DFT results

Compound & Space group & Case & Functional & Remark & CBM effective mass [m_e] \\
\hline
Bi1 O4 Sc1 & Cmmm & - & SCAN & - & 0.24 \\
H2 O2 U1 & R$\bar{3}$m & - & TASK & - & 3.51 \\
Cd1 P2 & Pna2$_{1}$ & at 3 GPa & GLLB-SC & - & 0.52 \\
Pb1 S2 Sn1 & Amm2 & - & r2SCAN+rVV10 & - & 0.22 \\
Cu2 Ge1 Mg1 Te4 & I$\bar{4}$ & - & HSE & - & 0.23 \\
LuAlCl6 & C2 & - & mTASK & doubtful & 1.46 \\
Al1 S3 Sc3 Se3 & R3 & - & GGA-PBEsol & - & 0.84 \\
Cd1 S3 Te2 Zn4 & Imm2 & - & optB88-vdW & - & 0.10 \\